Calculated properties

At the PBE0-D3(BJ) level, the gas-phase reaction MoCp(allyl)(CO)2 → MoCp(CO)2 + allyl shows a smallest Mo-C interatomic distance to the leaving ligand in the reactant of 2.205 Å, a maximum Mo–C bond distance to the dissociating ligand in the undissociated reactant of 2.316 Å, a total bond order to the leaving ligand (Wiberg-Mayer analysis) of 1.35, a net charge on the dissociating ligand in the undissociated reactant from Bader analysis of -0.29 e and a bond snapping energy (electronic, unrelaxed fragments) of 394 kJ/mol. At the PBE0-D3(BJ) level, the gas-phase reaction MoCpMe(CO)3 → MoMe(CO)3 + Cp shows a smallest Mo-C interatomic distance to the leaving ligand in the reactant of 2.318 Å, a maximum Mo–C bond distance to the dissociating ligand in the undissociated reactant of 2.376 Å, a total bond order to the leaving ligand (Wiberg-Mayer analysis) of 1.21, a net charge on the dissociating ligand in the undissociated reactant from Bader analysis of -0.32 e and a bond snapping energy (electronic, unrelaxed fragments) of 550 kJ/mol.